compound  space group  theory  result
rhombohedral NaSr3NbO6  R-3c, rhombohedral  r2SCAN  rms displacement at 298 K (Na, c) 0.077 Å; rms displacement at 298 K (Na, perpendicular to c) 0.111 Å; rms displacement at 298 K (Sr, c) 0.078 Å; rms displacement at 298 K (Sr, perpendicular to c) 0.080 Å; rms displacement at 298 K (Nb, c) 0.063 Å; rms displacement at 298 K (Nb, perpendicular to c) 0.062 Å
TlCdCl3  Pnma  r2SCAN+rVV10  rms displacement at 298 K (Tl, a) 0.183 Å; rms displacement at 298 K (Tl, b) 0.157 Å; rms displacement at 298 K (Tl, c) 0.164 Å; rms displacement at 298 K (Cd, a) 0.145 Å; rms displacement at 298 K (Cd, b) 0.118 Å; rms displacement at 298 K (Cd, c) 0.140 Å
Ba2Co(BO3)2  C2/m  r2SCAN+U  rms displacement at 298 K (Ba, a) 0.078 Å; rms displacement at 298 K (Ba, b) 0.081 Å; rms displacement at 298 K (Ba, c) 0.105 Å; rms displacement at 298 K (Co, a) 0.091 Å; rms displacement at 298 K (Co, b) 0.073 Å; rms displacement at 298 K (Co, c) 0.087 Å
monoclinic BaBr2·2H2O  C2/c, monoclinic  r2SCAN  rms displacement at 298 K (Ba, a) 0.140 Å; rms displacement at 298 K (Ba, b) 0.126 Å; rms displacement at 298 K (Ba, c) 0.116 Å; rms displacement at 298 K (O, a) 0.143 Å; rms displacement at 298 K (O, b) 0.145 Å; rms displacement at 298 K (O, c) 0.143 Å
monoclinic Ba2LaWO6  C2/m, monoclinic  r2SCAN+U  rms displacement at 298 K (Ba, a) 0.111 Å; rms displacement at 298 K (Ba, b) 0.107 Å; rms displacement at 298 K (Ba, c) 0.099 Å; rms displacement at 298 K (La, a) 0.090 Å; rms displacement at 298 K (La, b) 0.076 Å; rms displacement at 298 K (La, c) 0.078 Å
MgNi4O8  R-3m  r2SCAN+U  rms displacement at 298 K (Mg, c) 0.095 Å; rms displacement at 298 K (Mg, perpendicular to c) 0.059 Å; rms displacement at 298 K (Ni, c) 0.062 Å; rms displacement at 298 K (Ni, perpendicular to c) 0.055 Å; rms displacement at 298 K (O, c) 0.072 Å; rms displacement at 298 K (O, perpendicular to c) 0.065 Å
Sr2MgGe2O7  P-421m  r2SCAN  rms displacement at 298 K (O, c) 0.092 Å; rms displacement at 298 K (O, perpendicular to c) 0.115 Å
rhombohedral Ba3FeRhO6  R-3c, rhombohedral  r2SCAN+U  rms displacement at 298 K (O, c) 0.085 Å; rms displacement at 298 K (O, perpendicular to c) 0.087 Å